DFT results

Compound	Symmetry	System	Functional	Remark	Surface energy [J/m²]
Cu₂Sc₂O₅	Pna2₁	(110) facet	r²SCAN+U+rVV10	-	1.40
Pd₂AuPb	P4/mmm	(101) facet	r²SCAN	-	0.81
Ba₃Pt₇Au₈	Cmmm	(010) facet	r²SCAN	-	1.07
Pb₃Pt₂Sn₅O₂₀	Cmmm	(110) facet	r²SCAN	-	1.34
Li₂HgAl₂S₅	C2	(112̄) facet	r²SCAN	-	0.48
NaCu₂SbS₄	I4̄	(103) facet	r²SCAN+rVV10	may be polar	0.46
alpha-PdSn₂	-	(116) facet	r²SCAN	-	0.64
Cs3YF6	Ia-3	(110) surface	r²SCAN+rVV10	-	0.32
Ni₂₃Ge₆Se₄	C222	(010) facet, spin polarisation off	r²SCAN+rVV10	-	0.36
Zr3N4	Cmcm	(001) surface	r²SCAN	may be polar	1.69
MgNiIr₅CdB₂	Cmmm	(110) facet	r²SCAN	-	2.15
IrS2	P-1	(01-1) surface	r²SCAN	-	0.13
BaMn(PO₄)₂	C2/m	(101) facet	r²SCAN+U	-	0.83
Na₃Sr₂Th₃F₁₈	I4̄3m	(310) facet	r²SCAN	perhaps lowered by a distortion	0.69
GaBAs2	Pna21	(120) surface	r²SCAN	-	0.76
Hf2Ta4Rh5Ir2Sb7	C2	(421) surface	r²SCAN	may be polar	1.72
ZnGa₂SnN₄	Cmc2₁	(110) facet	r²SCAN	-	1.40
eta-Hf3N2	R-3m	(01-18) surface	r²SCAN	-	2.22
Zr₃Al	Pm3̄n	(321) facet	r²SCAN	-	1.79
In₂TeS₄	I4/m	(121) facet	r²SCAN+rVV10	-	0.47
BaPdGa₆	P4/mmm	(101) facet	r²SCAN+rVV10	-	1.08
AlOBr	Pca2₁	(010) facet	r²SCAN+rVV10	-	0.11
Zr₁₂Ta₅C₁₆O₂	P3̄m1	(0001) facet	r²SCAN	-	0.15
Nd2Ir2O7	Cmc21	(111) surface	r²SCAN	perhaps lowered by a distortion	0.96
Sr₂CaO₃	Fddd	(010) facet	r²SCAN+rVV10	-	0.78
Y₂Ir₃Al₉	Cmcm	(001) facet	r²SCAN	-	1.81
Co3NiSi4	P1	(102) surface, no spin	r²SCAN	-	1.58
In₅Bi₃O	I4/mcm	(103) facet	r²SCAN+rVV10	perhaps lowered by a distortion	0.50
MgCdZn₃O₅	Pna2₁	(120) facet	r²SCAN	-	1.10
Li₂Ta₅Os₃Ir₃Al₂Sn₃	C2	(311̄) facet	r²SCAN	may be polar	2.21
Rb₃GdMgHfO₆	C2	(001) facet	r²SCAN	may be polar	2.01
Ti₅NbC₄	C2/m	(101) facet	r²SCAN	-	2.17